Calculated properties

Q: What does LDA against the same mixture give for tetragonal RbCrF3 perovskite in I4/mcm (compare: mixture)?
A: The LDA decomposition energy (compound minus competing-phase mixture) is 149 meV atom⁻¹.

Q: What does r²SCAN give for tetragonal CrMn in No. 123?
A: The density is 6.30 g/cc, the E<sub>hull</sub> (compound itself excluded from the hull) is 12 meV atom⁻¹, the atomization energy per atom is 3.35 eV atom⁻¹ and the density of states at the Fermi level is 0.41 per eV per atom.

Q: What does PBE give for tetragonal BaNd<sub>2</sub>PtO<sub>5</sub> in No. 127?
A: The density is 8.36 g/cc and the E<sub>hull</sub> (compound itself excluded from the hull) is -4 meV atom⁻¹.

Q: What does PBE give for orthorhombic TaNb<sub>2</sub>SiB in No. 26?
A: The density is 9.40 g/cc, the E<sub>hull</sub> (compound itself excluded from the hull) is 59 meV atom⁻¹, the atomization energy per atom is 7.23 eV atom⁻¹ and the density of states at the Fermi level is 0.21 per eV per atom.

Q: What does HSE06 give for orthorhombic Rb<sub>3</sub>Mg<sub>2</sub>HgBi<sub>3</sub> in No. 59?
A: The calculated direct gap E<sub>g</sub>^dir is 0.40 eV.

Task: estimate the r²SCAN result for rhombohedral KMg<sub>2</sub>Fe<sub>3</sub>S<sub>7</sub> in No. 160.
Answer: ΔE<sub>f</sub> -0.9 eV atom⁻¹

Task: estimate the r2SCAN+U result for monoclinic Ni<sub>5</sub>In<sub>2</sub>Si<sub>4</sub>O<sub>16</sub> in No. 12.
Answer: ΔE<sub>f</sub> -2.1 eV atom⁻¹

Q: What does r²SCAN give for triclinic Th<sub>6</sub>Ni<sub>5</sub>Bi<sub>5</sub>Sb<sub>3</sub> in No. 1?
A: The density is 11.23 g/cc, the E<sub>hull</sub> (compound itself excluded from the hull) is -2 meV atom⁻¹ and the atomization energy per atom is 4.95 eV atom⁻¹.

Task: estimate the r²SCAN result for half-Heusler LiBeAs.
Answer: ΔE<sub>f</sub> -0.5 eV atom⁻¹

Q: What does r²SCAN give for rhombohedral Na<sub>2</sub>TiTeO<sub>6</sub> in No. 146?
A: The calculated direct gap E<sub>g</sub>^dir is 3.32 eV.

Task: estimate the r²SCAN result for Li4ZnIrO6 in C2/m.
Answer: density 5.95 g/cc, E<sub>hull</sub> (compound itself excluded from the hull) 28 meV atom⁻¹ and atomization energy per atom 4.32 eV atom⁻¹

Task: estimate the r²SCAN result for hexagonal LuMgIn in No. 189.
Answer: ΔE<sub>f</sub> -0.4 eV atom⁻¹

Task: estimate the an optimally tuned hybrid result for grossular (Ca<sub>3</sub>Al<sub>2</sub>Si<sub>3</sub>O<sub>12</sub>).
Answer: calculated energy gap 8.8 eV

Q: What does r2SCAN+rVV10 give for rhombohedral LuCuS<sub>2</sub> in No. 166?
A: The ΔE<sub>f</sub> is -1.4 eV atom⁻¹.

Task: estimate the r²SCAN result for rhombohedral MgVO<sub>3</sub> in No. 148.
Answer: density 4.10 g/cc, E<sub>hull</sub> (compound itself excluded from the hull) 24 meV atom⁻¹ and atomization energy per atom 5.77 eV atom⁻¹

Task: estimate the r2SCAN0 result for tetragonal Li<sub>3</sub>PO<sub>4</sub> in No. 121.
Answer: calculated direct gap E<sub>g</sub>^dir 9.91 eV, density 2.56 g/cc and E<sub>hull</sub> (compound itself excluded from the hull) 20 meV atom⁻¹
Experimentally, Li3PO4 (orthorhombic) has a density of 2.41 g/cm³. Experimentally, Li3PO4 (γ, Pnma) has a band gap of 8.0 eV (single crystal).